Computed values

When the N_O defect in melt-quenched amorphous InGaZnO4 (quench rate: 270 K/ps) (at an O site originally bonded to Ga at 1.90 Å, Zn at 1.98 Å, Zn at 2.05 Å, In at 2.19 Å) is calculated with HSE (remark: a learned potential made the glass; not checked against measurements, and a related check on crystals missed; one site in one model), the V_O filling energy per ½N2 (charge 0 vacant, -1 occupied, εF at the CBM, negative if energy is released) is -0.28 eV and the V_O filling energy per ½N2 (charge +2 vacant, -1 occupied, εF at the CBM, negative if energy is released) is 0.68 eV.
We ran HSE06+rVV10 on r2SCAN+rVV10 geometries on one Ga atom on free-standing monolayer 1H-MoS2 with a 21.8° tilt boundary of pentagons and heptagons, with Mo-Mo bonds (where it lands, in a periodic sheet of 120 atoms) (remark: the cell has a second, opposite boundary; the spin state depends on the k-mesh) and found that its highest occupied eigenvalue aligned to the electrostatic vacuum potential on the atom's side is -5.77 eV and its energy of the lowest unoccupied state referenced to the atom-side vacuum level is -5.32 eV.